{"compound": "Nb2O5", "space_group": "I41/amd", "system": "gap: G0W0, wavelength: 589, thickness: 500", "method": "r2SCAN with independent particles and G0W0's gap, at 589 nm", "sub-direct-gap refractive index n(589 nm)": 2.35, "birefringence at 589 nm (if below the direct band gap)": 0.212}
{"compound": "Li2TiWO6", "space_group": "No. 146", "method": "r²SCAN", "electronic dielectric constant": 5.16, "frequency of the lowest-lying optic mode at the zone centre [cm-1]": 161, "top of the phonon spectrum at Γ with the LO–TO correction applied [cm-1]": 926, "mean polar phonon frequency [cm-1]": 202}
{"compound": "Ag3NbSbO2(PO4)3", "space_group": "No. 9", "method": "HSE", "calculated energy band gap [eV]": 2.78}
{"compound": "NaSbP2Se6", "space_group": "No. 14", "method": "r2SCAN+rVV10", "calculated energy band gap [eV]": 1.79}